{"compound": "elementary step CH3CH(CH3)OH(ad) → CH3CH(CH3)O(ad) + H(ad) on acac-modified Rh(111) (ligand density 1.9 nm⁻²)", "system": "1.57 nm² cell, acac: acetylacetonate", "method": "RPBE//rev-vdW-DF2", "remark": "the barrier may be too high, as the path starts above the reactants' lowest state; the clean surface's cell may differ in width", "transition-state energy relative to that on the clean surface, both referenced to the gas phase [eV]": 0.48}
{"compound": "elementary step BH3(ad) → BH2(ad) + H(ad) on acac-modified Ir(111) (ligand density 1.9 nm⁻²)", "system": "1.61 nm² cell, acac: acetylacetonate", "method": "r2SCAN+rVV10//rev-vdW-DF2", "remark": "the same calculation in rev-vdW-DF2 missed its lab check on clean surfaces' barriers; the saddle is mainly another motion than the bond's breaking; the clean surface's cell may differ in width; the clean surface's value is doubtful; further bonds break past the saddle", "transition-state energy relative to that on the clean surface, both referenced to the gas phase [eV]": 0.20}
{"compound": "reaction Ru(tmm)(CO)3* → Ru(CH2C(CH)CH2)(CO)3* + H* on Al-terminated RuAl(100) precovered with 5.0 C2H5 per nm²", "system": "1.61 nm² cell, tmm: trimethylenemethane", "method": "RPBE//rev-vdW-DF2", "remark": "it binds differently on the clean surface", "transition-state energy relative to that on the clean surface, both referenced to the gas phase [eV]": 3.62}
{"compound": "elementary step CH3CH(CH3)OH(ad) → CH3C(CH3)OH(ad) + H(ad) on acac-modified Mo(110) (ligand density 2.3 nm⁻²)", "system": "1.75 nm² cell, acac: acetylacetonate", "method": "rev-vdW-DF2", "remark": "this method missed its lab check on clean surfaces' barriers; the layer has a lower arrangement that the search missed; the barrier may be too high, as the path starts above the reactants' lowest state; the clean surface's cell may differ in width", "transition-state energy relative to that on the clean surface, both referenced to the gas phase [eV]": 0.75}
{"compound": "reaction Pt(CH3)3(Cp)* → Pt(CH3)2(Cp)* + CH3* on Si-terminated PtSi(011) (axes b < a < c) precovered with 3.8 N(CH3)2 per nm²", "system": "1.58 nm² cell", "method": "RPBE//rev-vdW-DF2", "remark": "it binds differently on the clean surface", "transition-state energy relative to that on the clean surface, both referenced to the gas phase [eV]": 1.25}
{"compound": "N2O* dissociation to N2* + O* on CH2CHCHCH2/Ru(0001) with 2.0 CH2CHCHCH2 species/nm²", "system": "1.02 nm² cell", "method": "RPBE//rev-vdW-DF2", "remark": "the clean surface's value is doubtful", "transition-state energy relative to that on the clean surface, both referenced to the gas phase [eV]": -0.06}
{"compound": "reaction Ni(iPr-dad)2* → Ni(iPr-dad)* + iPr-dad* on Ni/Si-terminated NiSi(111) precovered with 3.9 Cl per nm²", "system": "1.54 nm² cell, iPr-dad: 1,4-diisopropyl-1,4-diazabutadiene", "method": "optB88-vdW//rev-vdW-DF2", "remark": "the same calculation in rev-vdW-DF2 missed its lab check on clean surfaces' barriers; the search may have missed a lower arrangement of the layer; the clean surface's value is doubtful; it binds differently on the clean surface", "transition-state energy relative to that on the clean surface, both referenced to the gas phase [eV]": 1.63}
{"compound": "elementary step CH2N* → HCN* + H* on the Si-terminated (110) surface of Mo3Si at a preadsorbed Si coverage of 17.7 nm⁻²", "system": "1.35 nm² cell", "method": "RPBE//rev-vdW-DF2", "remark": "the surface itself rearranges; the search may have missed a lower arrangement of the layer", "transition-state energy relative to that on the clean surface, both referenced to the gas phase [eV]": 0.08}
{"compound": "Ni(CH2CHCH2)2* → Ni(CH2CHCH2)(CH2CCH2)* + H* on Cl-precovered, Si-terminated NiSi2(111) (7.8 Cl/nm²)", "system": "1.15 nm² cell", "method": "optB88-vdW//rev-vdW-DF2", "remark": "the same calculation in rev-vdW-DF2 missed its lab check on clean surfaces' barriers; the surface itself rearranges; the layer rearranges into a higher form than its reference, and a lower one may exist; it binds differently on the clean surface", "transition-state energy relative to that on the clean surface, both referenced to the gas phase [eV]": 3.35}
{"compound": "the reaction WO2Cl* → WO2* + Cl* on Si-terminated tetragonal WSi2(112) precovered with 12.9 O per nm²", "system": "1.24 nm² cell", "method": "RPBE//rev-vdW-DF2", "remark": "the saddle has no imaginary mode on a rigid slab; the surface itself rearranges; the layer rearranges into a higher form than its reference, and a lower one may exist; may include a further rebuilding of the surface", "transition-state energy relative to that on the clean surface, both referenced to the gas phase [eV]": 1.92}
{"compound": "SiH3N(CH3)2* → SiH2N(CH3)2* + H* on Ta-precovered, Si-terminated TaSi2(10-12) (17.7 Ta/nm²)", "system": "1.53 nm² cell", "method": "RPBE//rev-vdW-DF2", "remark": "the layer has a lower arrangement that the search missed; the clean surface's value is doubtful", "transition-state energy relative to that on the clean surface, both referenced to the gas phase [eV]": -2.03}
{"compound": "reaction H2* → 2 H* on Al-terminated Al3Ta(110) precovered with 8.6 CH3 per nm²", "system": "1.4 nm² cell", "method": "RPBE//rev-vdW-DF2", "remark": "the layer has a lower arrangement that the search missed; the saddle is mainly another motion than the bond's breaking; it binds differently on the clean surface", "transition-state energy relative to that on the clean surface, both referenced to the gas phase [eV]": -0.21}
{"compound": "MoSi2(112) surface reaction MoCl5* → MoCl4* + Cl* (tetragonal structure, Si-terminated slab, 6.5 at./nm² of preadsorbed Cl)", "system": "1.24 nm² cell", "method": "optB88-vdW//rev-vdW-DF2", "remark": "the same calculation in rev-vdW-DF2 missed its lab check on clean surfaces' barriers; the barrier may be far too high, as the path may not begin at the reactant's lowest pose; the saddle has no imaginary mode on a rigid slab; the surface itself rearranges; the layer rearranges into a higher form than its reference, and a lower one may exist; may include a further rebuilding of the surface; the saddle is mainly another motion than the bond's breaking; it binds differently on the clean surface; further bonds break past the saddle", "transition-state energy relative to that on the clean surface, both referenced to the gas phase [eV]": 3.91}
{"compound": "surface reaction CoH(PF3)4(ads) → Co(PF3)4(ads) + H(ads) on Co/Si-terminated CoSi(100) initially covered with 3.8 I adatoms per nm²", "system": "1.56 nm² cell", "method": "RPBE//rev-vdW-DF2", "remark": "the search may have missed a lower arrangement of the layer; the clean surface's value is doubtful", "transition-state energy relative to that on the clean surface, both referenced to the gas phase [eV]": 0.97}